{"formula": "wurtzite gallium nitride", "case": "Al-Fe pair (Al(Ga)–Fe(Ga)), charge 0, spin 5/2, about C1 symmetry, nucleus: Ga with 4 N at 1.94 to 1.95 Å, 3.2 Å from the atom with the most spin, mean of 2 alike", "xc": "r²SCAN on HSE06 geometries", "remark": "the sign means little, as η is near 1", "⁶⁹Ga quadrupole coupling constant [MHz]": 1.67}